Crystal & Functional & Remark & Result \\
\hline
rutile RuO₂(100)/rhombohedral BiI₃(01-12) interface & r²SCAN+rVV10 & - & shortest distance across 2.22 Å; interface dipole 0.302 eV \\
δ-NbN(100) on top of monoclinic HgCdO₂(010) & r²SCAN+rVV10 with HSE06 band edges & this method failed a lab check: a barrier's change between two metals on one substrate & electron barrier -0.0195 eV; hole barrier 1.87 eV \\
cubic NaCl(100) on orthorhombic Cs₂Se₃(010) & r²SCAN+rVV10 with HSE06 band edges & - & valence offset (film less substrate) -3.10 eV; conduction offset (film less substrate) 1.94 eV \\
La0.5Y0.5Al0.25Ga0.75O3/LaAlO3 on LaAlO3(001) & a dielectric-dependent hybrid+SOC & - & hole barrier from the first layer into the second -0.154 eV; theoretical first layer's gap 6.79 eV; theoretical second layer's gap 5.68 eV \\
MoSi₂/AlAs(110) interface & r²SCAN with HSE06 band edges & this method failed a lab check: a barrier's change between two contacts on one III–V crystal; this method failed a lab check: a barrier's change between two nitrides or other such compounds on Si or Ge & electron barrier 0.921 eV; hole barrier 1.07 eV \\
I4/mmm TiAl3(112) on C2/m In2Ge2O7(110) & r²SCAN+rVV10 & - & shortest distance across 1.87 Å; interface dipole -0.496 eV \\
junction between InAs and In₀.₈₁₂₅Ga₀.₁₈₇₅As₀.₅P₀.₅, (001) orientation, at the in-plane lattice constant of InP & HSE06+SOC & - & electron barrier from the first layer into the second 0.294 eV; hole barrier from the first layer into the second 0.326 eV; theoretical first layer's gap 0.319 eV; theoretical second layer's gap 0.938 eV \\
Fm-3m Tl2PtCl6(111) on P41212 SiO2(001), fit 3 & r²SCAN+rVV10 & - & work of separation 0.643 J/m²; shortest distance across 2.08 Å; interface dipole -2.68 eV \\